Calculated properties

formula, system, theory, remark, result
SiH2I2* dissociation to SiHI2* and H* on the Co/Si-terminated CoSi(100) surface at a preadsorbed Co coverage of 20.5 nm⁻², slab cell with a surface area of 1.17 nm², harmonic transition-state theory on RPBE//rev-vdW-DF2, an adsorbed state may be short-lived; the saddle is mainly another motion than the bond's breaking; further bonds break past the saddle, log10 of the reverse reaction rate per site in s⁻¹ at unit coverages and 300 °C -3.5
SiH3CH3* → SiH2CH3* + H* reaction on CO-precovered (6.2 CO/nm²) RuSi(110) of CsCl type with Ru/Si termination, slab cell with a surface area of 0.97 nm², harmonic transition-state theory on rev-vdW-DF2, this method missed its lab check on clean surfaces' barriers, "log10 of the reverse reaction rate per site in s⁻¹ at unit coverages and 300 °C 4.7; log10 of the reactive sticking probability at 300 °C, assuming no blocking by the layer -0.3"
reaction Mo(C6H6)2* + O* → Mo(cyclo[CCHCHCHCHCH])(C6H6)* + OH* on Mo(111), -, harmonic transition-state theory on rev-vdW-DF2, "this method missed its lab check on barriers; an adsorbate's ring lies on the surface, and has nearly left its metal", log10 of the reverse reaction rate per site in s⁻¹ at unit coverages and 300 °C -23.4
Mo(NH)I* → Mo(HI)N* on the Mo/N-terminated β-Mo2N(001) surface, -, harmonic transition-state theory on r²SCAN+rVV10//rev-vdW-DF2, "the same calculation in rev-vdW-DF2 missed its lab check on barriers; a lower path, on which other bonds change too, may exist", base-10 logarithm of the reverse reaction rate constant in s⁻¹ at 300 °C 5.0